When an In atom (bonded to 5 O; 3.44 Å from the defect) at an O vacancy holding one H (charge -1; as H on metal; the missing O was bonded to 3 In; nearest metals In at 1.8 Å, In at 2.1 Å, In at 2.4 Å, In at 3.4 Å and In at 3.6 Å) in amorphous In-Zn oxide (In:Zn = 5:1) is calculated with r²SCAN (remark: not checked against measurements; a learned potential made the glass; it may ionize in a larger cell; metals trap two of the electrons, and in HSE06 such forms are almost never as stable as charge +1; without the cell's charged background, about 0.2 eV higher per unit of positive charge; with the core hole its sign may differ), the initial-state In 1s core-level binding energy shift relative to the In average in the defect-free film is 0.41 eV and the ΔE_B(In 1s, initial state) with respect to the same site in the defect-free cell is 0.00 eV.

When an In atom (with a share of the trapped electrons; neighbours O at 2.10, 2.13, 2.26 and 2.47 Å; nearest metal In at 2.75 Å; 2.95 Å from the defect) at interstitial H (charge -1; as a hydroxyl; nearest metals Zn at 2.3 Å, Zn at 2.4 Å, In at 3.0 Å, Ga at 3.0 Å and In at 3.0 Å) in a-InGaZnO4 cooled at a rate of 270 × 10¹² K/s is calculated with r²SCAN (remark: not checked against measurements; a learned potential made the glass; metals trap two of the electrons, and in HSE06 such forms are almost never as stable as charge +1; without the cell's charged background, about 0.2 eV higher per unit of positive charge; with the core hole its sign may differ), the initial-state In 1s core-level binding energy shift relative to the In average in the defect-free film is 0.12 eV and the ΔE_B(In 1s, initial state) with respect to the same site in the defect-free cell is 0.01 eV.

When an In atom (bonded to 4 O and 1 H; to 5 O without the defect; 1.95 Å from the defect) at an O vacancy holding one H (charge +1; as H on metal; the missing O was bonded to 2 In and 1 Ga; nearest metals Ga at 2.0 Å, In at 2.1 Å, In at 2.2 Å, In at 3.4 Å and In at 3.6 Å) in amorphous indium-gallium oxide (2:1 In:Ga) is calculated with r²SCAN (remark: not checked against measurements; a learned potential made the glass; includes a lasting rearrangement of the glass; without the cell's charged background, about 0.2 eV higher per unit of positive charge; with the core hole its sign may differ), the initial-state In 1s core-level binding energy shift relative to the In average in the defect-free film is 0.15 eV and the ΔE_B(In 1s, initial state) with respect to the same site in the defect-free cell is 0.55 eV.

When an In atom (bonded to 5 O; 2.07 Å from the defect) at an O vacancy (charge +2; the missing O was bonded to 2 In, 1 Ga and 1 Zn; nearest metals In at 2.1 Å, Ga at 2.2 Å, In at 2.3 Å, Zn at 2.6 Å and In at 3.2 Å) in amorphous oxide with a metal composition of In:Ga:Zn = 2:3:1 is calculated with r²SCAN (remark: not checked against measurements; a learned potential made the glass; without the cell's charged background, about 0.2 eV higher per unit of positive charge; with the core hole its sign may differ), the initial-state In 1s core-level binding energy shift relative to the In average in the defect-free film is 0.55 eV and the ΔE_B(In 1s, initial state) with respect to the same site in the defect-free cell is 0.40 eV.